RhCo3Ni2 (space group P3m1), (11-20) surface, 5.1 Å film; DFT-HSE06 (remark: doubtful: the run may have ended in a false, metastable or unconverged electronic or spin state); density of states within about 0.2 eV of the Fermi level 0.194 states/eV per atom; spin polarisation near the Fermi level 36.15 %; largest spin moment on one atom 2.240 μB
Pd-Au compound Pd₄Au₅ (space group No. 71), (001) surface, 11.9 Å thick film; DFT-PBEsol; density of states within about 0.2 eV of the Fermi level 0.721 states/eV per atom
Zr4Ag3 (space group I4/mmm), (100) surface, 8.4 Å film; DFT-HSE06; density of states within about 0.2 eV of the Fermi level 0.749 states/eV per atom
Ir-Cu-Al compound Ir₄CuAl₅ (space group No. 123); HLE17; density of states within about 0.2 eV of the Fermi level 0.233 states/eV per atom
Ti-Ta-Ni-Al compound Ti₂TaNi₂Al₅ (space group No. 127), (100) surface, 12.9 Å thick film; DFT-r2SCAN; density of states within about 0.2 eV of the Fermi level 0.500 states/eV per atom
TaNbGe (tantalum niobium germanide) (space group No. 62), (001) surface, 12.7 Å thick film; DFT-PBEsol; density of states within about 0.2 eV of the Fermi level 0.568 states/eV per atom
Ba-Zn compound Ba₂Zn, slab model of the (110) surface, thickness ≈ 12 Å; DFT (LDA); density of states within about 0.2 eV of the Fermi level 1.114 states/eV per atom
Zr2Ni4GaSb (space group P-3m1), (10-10) surface, 3.6 Å film; DFT-PBEsol; density of states within about 0.2 eV of the Fermi level 0.886 states/eV per atom
La₂Cu₂O₅ (lanthanum copper oxide) (space group No. 55), (010) surface, 20.8 Å thick film; DFT-r2SCAN; density of states within about 0.2 eV of the Fermi level 0.295 states/eV per atom
Hf-Cu compound HfCu₂ (space group No. 191), (11-20) surface, 8.4 Å thick film; DFT-PBEsol (remark: doubtful); density of states within about 0.2 eV of the Fermi level 0.813 states/eV per atom
Rh-Pd-Zn compound RhPd₄Zn₅ (space group No. 123); BEEF-vdW; density of states within about 0.2 eV of the Fermi level 0.271 states/eV per atom
Zr₃SnN (zirconium tin nitride) (space group No. 63); vdW-DF2; density of states within about 0.2 eV of the Fermi level 0.460 states/eV per atom